1. elementary step CH3C(CH3)NCHCHN* + * → CH3C(CH2)NCHCHN* + H* on NiAl(100) with Al termination: optB88-vdW//rev-vdW-DF2 (remark: the same calculation in rev-vdW-DF2 missed its lab check) activation barrier from the adsorbed reactant 1.15 eV